Crystal, System, Theory, Remark, Result
gaseous PH2(vinyl), name: vinylphosphine, G0W0@ωB97X-D3(BJ)//ωB97X-D3(BJ), not checked against measurements, "binding energy of occupied level 8, counted from the highest, with levels of like energy grouped 21.0 eV; binding energy of occupied level 9, counted from the highest, with levels of like energy grouped 24.8 eV"
gaseous ZnMe2(SMe2), name: (dimethyl sulfide)dimethylzinc, G0W0@ωB97X-D3(BJ)//ωB97X-D3(BJ), not checked against measurements, "binding energy of occupied level 8, counted from the highest, with levels of like energy grouped 14.9 eV; binding energy of occupied level 9, counted from the highest, with levels of like energy grouped 15.2 eV; binding energy of occupied level 10, counted from the highest, with levels of like energy grouped 15.6 eV; binding energy of occupied level 11, counted from the highest, with levels of like energy grouped 15.6 eV; binding energy of occupied level 12, counted from the highest, with levels of like energy grouped 15.7 eV; binding energy of occupied level 13, counted from the highest, with levels of like energy grouped 15.8 eV"
gaseous ZnH(SiMe3), name: hydrido(trimethylsilyl)zinc, G0W0@ωB97X-D3(BJ)//ωB97X-D3(BJ), not checked against measurements, "binding energy of occupied level 8, counted from the highest, with levels of like energy grouped 16.9 eV; binding energy of occupied level 9, counted from the highest, with levels of like energy grouped 21.9 eV; binding energy of occupied level 10, counted from the highest, with levels of like energy grouped 22.8 eV"
gaseous ZnCl2, name: zinc dichloride, G0W0@ωB97X-D3(BJ)//ωB97X-D3(BJ), not checked against measurements, "binding energy of occupied level 8, counted from the highest, with levels of like energy grouped 25.4 eV"